Computed values

Crystal & Space group & System & Functional & Remark & Result \\
\hline
NiCuAl2 & P4/mmm & (110) surface, 8.3 Å film & DFT-LDA & - & density of states within about 0.2 eV of the Fermi energy 0.353 states/eV per atom \\
Fe$_{2}$CoNi & Pmma, #51 & (100) facet, film thickness 7.0 Å & GGA-PBEsol & - & density of states within about 0.2 eV of the Fermi energy 1.164 states/eV per atom; near-E$_{F}$ spin polarization -60.21 %; max. atomic spin moment m$_{s}$ 2.875 Bohr magnetons \\
Nb3Mo4 & C2/m & (001) surface, 7.1 Å film & r2SCAN+rVV10 & - & density of states within about 0.2 eV of the Fermi energy 0.978 states/eV per atom \\
L21-TiNi$_{2}$Al & - & (110) facet, film thickness 8.3 Å & DFT-LDA & - & density of states within about 0.2 eV of the Fermi energy 0.758 states/eV per atom \\
ThRhSi$_{3}$ & I4mm, #107 & (100) facet, film thickness 8.5 Å & r2SCAN+SOC & doubtful & density of states within about 0.2 eV of the Fermi energy 0.249 states/eV per atom \\
TiTaSi2 & Immm & (100) surface, 5.4 Å film & WC & doubtful & density of states within about 0.2 eV of the Fermi energy 0.836 states/eV per atom \\
B$_{2}$NAs & C2/m, #12 & (010) facet, film thickness 4.0 Å & DFT-LDA & - & density of states within about 0.2 eV of the Fermi energy 0.205 states/eV per atom \\
Mn2CoNi & P4/mmm & (110) surface, 6.1 Å film & PW91 & - & density of states within about 0.2 eV of the Fermi energy 1.106 states/eV per atom; near-E$_{F}$ spin polarization 24.02 %; max. atomic spin moment m$_{s}$ 3.595 Bohr magnetons \\